DFT results

Compound; Space group; System; Method; Result
IrSn2; Fm-3m; -0.8% biaxial strain in the (001) plane; LAK; "electronic density of states near the Fermi level (within about 0.2 eV) 0.372 states/eV per atom; mean Fermi speed 8.511 10⁵ m/s"
K4Li2AlGaP4; I222; under biaxial strain of -1.5% in the (001) plane; DFT-r2SCAN; volume per atom 23 Å³ per atom